Calculated properties

Task: estimate the PBEsol on rescaled r²SCAN geometries result for a free-standing 2.32 nm thick (110) film of Ir [Fm-3m] (17 atomic layers).
Answer: Fermi-level DOS per atom 1.07 states/(eV atom)

Task: estimate the HSE06-D3//r²SCAN+rVV10 result for SF6 adsorbed on AlN(0001), with NH2 on three in four of the top Al atoms and NH3 on the rest (coverage 1.00 per nm², intact) (remark: not checked against measurements; the slab has an unscreened polarization field).
Answer: adsorption energy (negative if bound) -0.21 eV

Q: What does r²SCAN+rVV10//rev-vdW-DF2 give for HCO on Cl-precovered Rh(111) (6.0 Cl/nm²) (slab cell with a surface area of 1.01 nm²) (remark: the same calculation in rev-vdW-DF2 missed its lab check on clean surfaces; the slab's lower magnetic state isn't used)?
A: The formation energy E_f with respect to gaseous CH4, H2O and H2 is 1.59 eV.

Task: estimate the r²SCAN+rVV10 result for a neutral Al atom on Ga's site in clean GaN(0001)-2×2 with Ga adatoms, strained by −3.0% in its plane (in-plane supercell area 0.99 nm²) (remark: this method missed its lab check).
Answer: segregation energy from the fifth atomic layer to an adatom's place (negative if favourable) 2.34 eV, segregation energy from the fifth atomic layer to the top atomic layer (a site that bears an adatom) (negative if favourable) 0.64 eV, segregation energy from the fifth atomic layer to the top atomic layer (a threefold site) (negative if favourable) 0.35 eV and ΔE_seg from the 5th to the 3rd atomic layer (negative favours segregation) -0.08 eV

Task: estimate the a collision-limit estimate on ωB97M(2)//PBE0-D3(BJ) result for the gas-phase reaction OsO2 → OsO + O (remark: not checked against measurements; spin-orbit coupling is treated only roughly; a ground state's spin is unsure).
Answer: upper bound on log10(k∞/s⁻¹) at 200 °C -55.4, upper bound on log10(k∞/s⁻¹) at 300 °C -42.9 and upper bound on log10(k∞/s⁻¹) at 400 °C -34.1

Q: What does r²SCAN+rVV10 give for an Al atom (in C4H10Al; bonded to 2 C, and to 2 O of the surface) of the adsorbed product of the step O-H* + AlEt3 → O-AlEt2* + C2H6 on SiO2(101) (α-cristobalite, single SiOH: 4.9 nm⁻²) (at a coverage of 0.61/nm²) (remark: the product may have lower forms)?
A: The min. Al-C bond distance is 1.96 Å, the maximum Al–C bond length is 1.97 Å, the distance from Al to the nearest surface O atom is 1.75 Å, the longest adsorbate–surface Al–O bond is 2.01 Å and the vertical offset Δz from the highest non-H atom of the pre-adsorption surface is 0.9 Å.

Task: estimate the optB88-vdW//rev-vdW-DF2 result for the reaction Ta(HN(CH3)2)(N(CH3)2)2N* → Ta(N(CH3)2)2N* + HN(CH3)2* on N-terminated ε-TaN(10-11) (remark: this method puts whole depositions too far uphill).
Answer: ΔE_rxn (species adsorbed separately) -1.26 eV

Q: What does HSE06 on r²SCAN geometries give for a struck Mg lattice atom in MgO [Fm-3m] (6-fold coordinated by O, 184 atoms in the cell, 0 K, knock-on direction ≈3° from [111] and 52° from an outward bond vector, O atom 3.6 Å ahead and 0.2 Å off that line, one run with recoil energy 67.5 eV) (remark: not checked against measurements)?
A: The stored energy of the relaxed damage is 9.68 eV.

Q: What does r2SCAN give for interstitially incorporated Na in amorphous Nb2O5 (charge: +1, configurational average over supercells) (remark: a learned potential made the glass)?
A: The QTAIM charge of Na at the start of migration is 0.91 e, the net spin moment at the start of migration is 0 μ_B, the closest-atom distance from Na at the starting site for migration is 2.26 Å and the host strain energy at the start of the migration path is 0.34 eV.

Q: What does transition-state theory on r²SCAN+rVV10 give for MoOCl4 adsorbed on a full inhibitor layer of trimethoxy(propyl)silane (bound by Si(nPr)(OMe)3 → SiC5H13O2* + CH2O* + ½ H2; 2.0 per nm²), less one molecule per cell, on clean (110) facet of W (1.48 nm² slab cell, gas phase at 10 Pa) (remark: not checked against measurements; the reference layer relaxed to a lower form; with estimated vibrations)?
A: The log10 of the equilibrium fractional coverage of the molecular (non-dissociated) precursor state at 400 °C, ignoring its reactions is 0.0.

Q: What does transition-state theory on HSE06-D3(BJ)//r²SCAN+rVV10 give for the reaction C2H3O2* + H* → AcOH at a full inhibitor layer of acetic acid (bound by AcOH + OH* → C2H3O2* + H2O; 5.4 per nm²) on amorphous Al2O3 with 7.2 OH/nm² (in-plane cell area 1.11 nm²) (remark: r2SCAN+rVV10 missed its lab check on layers' densities and losses; an unconfirmed saddle; one patch of a glass that a learned potential made; other bonds change too; the loss may only thin the layer; the slab has a lower form; with estimated vibrations)?
A: The log10 of the net rate per site in s⁻¹ at 150 °C, ignoring competing reactions is -8.2, the log10 of the net rate per site in s⁻¹ at 250 °C, ignoring competing reactions is -4.1, the log10 of the net rate per site in s⁻¹ at 350 °C, ignoring competing reactions is -1.2 and the log10 of the net rate per site in s⁻¹ at 450 °C, ignoring competing reactions is 0.8.

Task: estimate the r²SCAN+rVV10//rev-vdW-DF2 result for the reaction Ru(C6H6)(chd)* → Ru(chd)* + C6H6* on Ru(0001) precovered with 1.3 chd per nm² (1.59 nm² cell, chd: 1,3-cyclohexadiene) (remark: the same calculation in rev-vdW-DF2 missed its lab check on clean surfaces' barriers; the search may have missed a lower arrangement of the layer; the path may rise further; any barrier to entering the layer is left out; only an estimate, as no saddle converged).
Answer: Ea,app (from the gas-phase reactant) -0.65 eV